crystal	system	functional	remark	lowest-energy charge state over the entire Si0.5Ge0.5 bandgap [e]
Ge on Si's site near the interface of SiO2 on Si0.5Ge0.5(001) strained to Si	3.0 Å into the amorphous SiO2 from interface 1, at a site bonded to 4 O	TASK	one site in one model; shallow levels aren't counted	0.00